DFT results

Within PBEsol+D3, CsSiO6I [#149] is found to have a volume per atom of 16 Å3/atom. Within DD-RSH-CAM, Na2Pd3O4 [#71] (+2% uniaxial strain along [001], other dimensions held) is found to have a calculated E_gap of 2.7 eV. Within r2SCAN+D3(BJ)-ATM, ordered Sr0.75Ca1.25NF [#8] is found to have an electron band mass of 0.41 m0. MgSiO3 [#155] was studied in HSE06, where its calculated E_gap equals 7.2 eV. In experiments on MgSiO3 (enstatite, Pbca), the band gap is 8.8 eV (300 K, normal-incidence specular reflectance). Within r2SCAN, WRu3Al2 [#123] (+1% biaxial strain in the (100) plane) (remark: without LO-TO splitting) is found to have an ω_max(Γ) of 351 cm⁻¹. Within PET-OMAD-S (machine-learned potential), Sr2Cu2In [#71] is found to have a G_H of 18.79 GPa, a Hill-averaged Young's modulus of 48.88 GPa, a Poisson's ratio (Voigt–Reuss–Hill average) of 0.301, a longitudinal wave velocity of the polycrystalline aggregate of 3.422 km/s, a polycrystalline transverse sound velocity of 1.825 km/s and a Debye temperature from elastic wave velocities of 208.8 K. Ge6S2Se3Te [P2/m] was studied in MACE-MPA-0 (machine-learned potential), where its G_H equals 32.22 GPa, its Hill-averaged Young's modulus equals 82.25 GPa, its Poisson's ratio (Voigt–Reuss–Hill average) equals 0.276, its longitudinal wave velocity of the polycrystalline aggregate equals 4.431 km/s, its polycrystalline transverse sound velocity equals 2.463 km/s and its Debye temperature from elastic wave velocities equals 289.2 K. B3As2Sb [Imm2] (-1.5% uniaxial strain along [010]) was studied in MACE-MPA-0 (machine-learned potential), where its volume per atom equals 15 Å3/atom. FeCo3Pd2 [#10] was studied in PBEsol, where its longitudinal wave velocity of the polycrystalline aggregate equals 5.521 km/s, its polycrystalline transverse sound velocity equals 2.697 km/s and its Debye temperature from elastic wave velocities equals 392.4 K. KTlCd2F4Cl2 [#107] (at 1 GPa) was studied in PBEsol, where its lowest zone-center optical phonon frequency (negative if imaginary) equals 53.78 cm⁻¹. LaCuAuAg [#160] was studied in HSE06, where its formation energy per atom equals -0.4 eV/atom. Within LDA, Cu2In2STe2Se [P1] is found to have a volume per atom of 25 Å3/atom.